Calculated properties

Task: estimate the PBE0-D3(BJ) result for gaseous CuCp2.
Answer: electric dipole moment 0.00 D, highest occupied molecular orbital eigenvalue, ε_HOMO -5.58 eV, computed H-L gap 2.68 eV, zero-point energy (ZPE) 434.2 kJ mol⁻¹, S⦵(298 K) 433 J/(mol K) and harmonic frequency of the mode with the highest IR intensity 749 cm-1

Task: estimate the rev-vdW-DF2//r²SCAN+rVV10 result for the reaction HfCp(OMe)3 → Hf(C5H5)(OMe)2* + OMe* (HfCp(OMe)3 = (cyclopentadienyl)trimethoxohafnium) on amorphous Al2O3 surface with an OH density of 7.2 nm⁻² (1.11 nm² cell) (remark: not checked against measurements; one patch of a glass that a learned potential made; the slab has a lower form).
Answer: reaction energy with the products still adsorbed, referenced to the separated reactants -1.27 eV

Task: estimate the r²SCAN+rVV10 result for BMe3 adsorbed on Si(100)-(2×1), with one Cl on each dimer atom (coverage 0.85 per nm², intact).
Answer: surface preparation energy (distortion to the adsorption geometry) 0.00 eV, distortion energy of the adsorbate, E_dist,ads 0.00 eV, adsorbate-surface interaction energy relative to the deformed fragments -0.28 eV and nonlocal dispersion contribution to the adsorption energy -0.19 eV

Q: What does ωB97M-V/SMD//B3LYP-D4 give for the first intermediate in the aqueous cleavage of the Si-O bond of SiF3-OSi(OH)3 (a cluster model of SiO2) by water (helped by NH3) (3 further explicit waters, etchant at 1 mol/L, associative path; at this point: adduct)?
A: The WBI of the Si–O bond to the leaving group is 0.72, the partial charge on the central Si from IAO population analysis is 2.04 e and the IAO-derived partial atomic charge on the O being displaced is -1.03 e.

Q: What does DFT-PBEsol give for orthorhombic (oIII, Pca2_1) HfO2 with 3.12% of its oxygen sites left vacant without charge compensation ((111) film at -2% biaxial strain, Hf32O62 cell, single domain, axis 1 the long one and 3 along the polarization as counted from fluorite) (remark: not checked against measurements)?
A: The elastic stiffness C11 is 428 GPa, the elastic stiffness C22 is 396 GPa, the elastic stiffness C33 is 355 GPa, the elastic stiffness C23 is 134 GPa, the elastic stiffness C13 is 136 GPa and the elastic stiffness C12 is 181 GPa.

Task: estimate the harmonic transition-state theory on r²SCAN+rVV10//rev-vdW-DF2 result for the reaction ZnF* → Zn* + F* on Ir(111) (remark: the same calculation in rev-vdW-DF2 missed its lab check on barriers).
Answer: decadic logarithm of the forward rate coefficient in s⁻¹ at 200 °C 2.1, decadic logarithm of the forward rate coefficient in s⁻¹ at 300 °C 3.7, decadic logarithm of the forward rate coefficient in s⁻¹ at 400 °C 4.9 and log10 kb (s⁻¹ per site, unit coverages) at 300 °C 11.5

Task: estimate the r²SCAN-D4/SMD//B3LYP-D4 with no outer waters result for the aqueous conversion of [Cu(C10H12N2O8)]²⁻ (distorted octahedral, doublet, ligand bound by 2 amine N and 4 carboxyl O) to [Cu(C10H12N2O8)(H2O)]²⁻ (square pyramidal, doublet, ligand bound by 2 amine N and 2 carboxyl O) (balanced by liquid water; ligand, in any protonation state: ethylenediaminetetraacetate) (remark: not checked against measurements).
Answer: ΔG° at 25 °C 18.4 kJ mol⁻¹

Q: What does binary-encounter-Bethe (BEB) theory on Hartree-Fock orbitals with an ωB97M-V threshold give for gaseous ZrCl3(StBu) (name: (tert-butanethiolato)trichlorozirconium) (remark: not checked against measurements; Hartree-Fock's electronic state may differ from DFT's)?
A: The maximum total EI cross section is 25.9 Å² and the electron energy E_max at peak ionization cross section is 72 eV.

Task: estimate the DD-PBE0 on r²SCAN+rVV10 geometries result for perovskite SrTiO3 with 1 Bi_Sr and 1 Li_Sr substitutions in 8 formula units (lowest arrangement found, stress-free, space group P4mm) (remark: not checked against measurements).
Answer: computed energy gap 3.60 eV

Q: What does DFT-r2SCAN give for an O atom (bonded to 1 In, 1 Ga and 1 Zn; 3.12 Å from the defect) at interstitial H (charge -1; as H on metal; nearest metals In at 1.9 Å, In at 2.3 Å, Ga at 3.2 Å, In at 3.2 Å and In at 3.3 Å) in amorphous InGaZnO4 of low density (5.53 g/cm³) (remark: such values missed their lab check; a learned potential made the glass; usually not the lowest form at this charge)?
A: The oxygen-17 quadrupolar coupling C_Q is 4.71 MHz and the quadrupolar asymmetry is 0.84.

Q: What does transition-state theory on ωB97M-V//PBE0-D3(BJ) give for the gas-phase reaction As(NiPr2)3 → AsH(NiPr2)2 + iPrN=CMe2 (remark: not checked against measurements)?
A: The log10[k∞(200 °C)/s⁻¹] is -16.7, the log10[k∞(300 °C)/s⁻¹] is -11.4 and the log10[k∞(400 °C)/s⁻¹] is -7.7.

Q: What does optB88-vdW on rev-vdW-DF2 geometries give for an ordered monolayer of the amine C4H11N (R-NH2 → RNH2*, R = butyl) on clean Cu(111) single-crystal surface (5.21 molecules per nm², 2 per cell) (remark: this kind of calculation missed its lab check; such changes were mostly too negative; noisy by about 0.05 eV; not every molecule is bonded to the surface)?
A: The ΔΦ is -2.04 eV.